[PBEsol on HSE06 geometries] wurtzite gallium nitride, Cd atom occupying a Ga lattice site next to a P atom occupying a N lattice site, charge 0, spin 1/2, about Cs symmetry, nucleus: P with 3 Ga at 2.22 to 2.23 Å and 1 Cd at 2.42 Å, part of the defect and with the most spin: net spin on the atom (in its Voronoi cell) = 0.398 electrons
[HSE] hexagonal lanthanum oxide (space group P-3m1, no. 164), Ti atom occupying a La lattice site, charge 0, spin 1/2, about Cs symmetry, nucleus: La with 7 O at 2.34 to 2.77 Å, 3.44 Å from the atom with the most spin: net spin on the atom (in its Voronoi cell) = 0.004 electrons, net d spin on the atom (in its PAW sphere) = 0.002 electrons, net f spin on the atom (in its PAW sphere) = 0.002 electrons
[r2SCAN on HSE06 geometries] sinoite (disilicon dinitride oxide), C atom occupying a N lattice site next to a N antisite on the O site, charge -1, spin 1/2, about C1 symmetry, nucleus: Si with 3 N at 1.62 to 1.76 Å and 1 C at 1.82 Å, 1.82 Å from the atom with the most spin: net spin on the atom (in its Voronoi cell) = -0.005 electrons
[HSE] c-silicon, Au at a substitutional site next to Se at a substitutional site, charge +1, spin 1, about C3v symmetry, nucleus: Se with 3 Si at 2.42 to 2.43 Å and 1 Au at 2.74 Å, part of the defect, 2.74 Å from the atom with the most spin (remark: the ground state is unsure): net spin on the atom (in its Voronoi cell) = 0.017 electrons, net s spin on the atom (in its PAW sphere) = -0.001 electrons, net p spin on the atom (in its PAW sphere) = -0.001 electrons, net d spin on the atom (in its PAW sphere) = 0.003 electrons
[r2SCAN on HSE06 geometries] alpha-quartz SiO2 (space group P3221), Os on Si's site, charge -1, spin 3/2, about C2 symmetry, nucleus: Si with 4 O at 1.60 to 1.63 Å, 3.01 Å from the atom with the most spin, mean of 2 alike: net spin on the atom (in its Voronoi cell) = 0.006 electrons
[r2SCAN on HSE06 geometries] zinc-blende SiGe (space group F-43m), Co on Si's site, an ordered alloy, charge -2, spin 3/2, about Td symmetry, nucleus: Si with 4 Ge at 2.39 to 2.41 Å, 3.92 Å from the atom with the most spin, mean of 12 alike: net spin on the atom (in its Voronoi cell) = 0.021 electrons
[r2SCAN on HSE06 geometries] monoclinic HfO2 (space group P21/c), Ca on Hf's site next to F on O's site, charge 0, spin 1/2, on the O site with 3 Hf at a mean 2.08 Å, about C1 symmetry, nucleus: Hf with 7 O at 2.04 to 2.26 Å, 4.01 Å from the atom with the most spin (remark: this charge is never the stable one): net spin on the atom (in its Voronoi cell) = 0.006 electrons
[r2SCAN on HSE06 geometries] rutile titanium dioxide, Mo atom occupying a Ti lattice site, charge 0, spin 1, about C2h symmetry, nucleus: Ti with 6 O at 1.93 to 2.00 Å, 3.59 Å from the atom with the most spin, mean of 2 alike: net spin on the atom (in its Voronoi cell) = 0.024 electrons
[r2SCAN on HSE06 geometries] C (space group Fd-3m), Mg on C's site next to interstitial H, charge 0, spin 1/2, about Cs symmetry, nucleus: C with 3 C at 1.46 to 1.53 Å and 1 Mg at 1.80 Å, with the most spin, mean of 2 alike: net spin on the atom (in its Voronoi cell) = 0.297 electrons
[PBEsol on HSE06 geometries] beta-silicon nitride (space group P6_3/m, no. 176), Ir atom occupying a Si lattice site, charge 0, spin 1/2, about Cs symmetry, nucleus: Si with 4 N at 1.71 to 1.76 Å, 2.97 Å from the atom with the most spin, mean of 2 alike: net spin on the atom (in its Voronoi cell) = 0.007 electrons
[HSE] rutile germanium dioxide (space group P4_2/mnm, no. 136), Cr atom occupying a Ge lattice site, charge +1, spin 1/2, about D2h symmetry, nucleus: Ge with 6 O at 1.87 to 1.96 Å, 3.46 Å from the atom with the most spin, mean of 4 alike: net spin on the atom (in its Voronoi cell) = 0.003 electrons, net s spin on the atom (in its PAW sphere) = 0.001 electrons, net p spin on the atom (in its PAW sphere) = 0.002 electrons, net d spin on the atom (in its PAW sphere) = 0.001 electrons
[PBEsol on HSE06 geometries] rutile tin dioxide (space group P4_2/mnm, no. 136), Rh atom occupying a Sn lattice site, charge 0, spin 1/2, about D2h symmetry, nucleus: Rh with 6 O at 1.97 to 2.01 Å, part of the defect and with the most spin: net spin on the atom (in its Voronoi cell) = 0.588 electrons
[HSE] monoclinic zirconia (space group P2_1/c, no. 14), Ta atom occupying a Zr lattice site next to an Y atom occupying a Zr lattice site, charge +1, spin 1/2, about C1 symmetry, nucleus: Ta with 7 O at 1.91 to 2.23 Å, part of the defect, 3.71 Å from the atom with the most spin: net spin on the atom (in its Voronoi cell) = -0.001 electrons, net s spin on the atom (in its PAW sphere) = -0.001 electrons, net d spin on the atom (in its PAW sphere) = -0.001 electrons
[PBEsol on HSE06 geometries] 4H-silicon carbide, Be atom occupying a Si lattice site next to a vanadium atom occupying a Si lattice site, 4H polytype, charge 0, spin 1/2, on the hexagonal site of Si and the quasi-cubic site of Si, about C1 symmetry, nucleus: V with 4 C at 1.85 to 1.97 Å, part of the defect, 4.45 Å from the atom with the most spin: net spin on the atom (in its Voronoi cell) = 0.012 electrons
[r2SCAN on HSE06 geometries] ordered Hf0.5Zr0.5O2 (space group Pc, no. 7), Ag atom occupying a Hf lattice site, polar orthorhombic phase, Hf and Zr in alternate (001) planes, charge +1, spin 1, about C1 symmetry, nucleus: Ag with 5 O at 1.98 to 2.52 Å, part of the defect, 2.52 Å from the atom with the most spin (remark: a lower, rearranged state exists): net spin on the atom (in its Voronoi cell) = 0.099 electrons
[r2SCAN on HSE06 geometries] zincblende gallium phosphide, P vacancy next to the H interstitial, charge +1, spin 1/2, about Cs symmetry, nucleus: Ga with 3 P at 2.34 to 2.37 Å, with the most spin (remark: this charge is never the stable one): net spin on the atom (in its Voronoi cell) = 0.324 electrons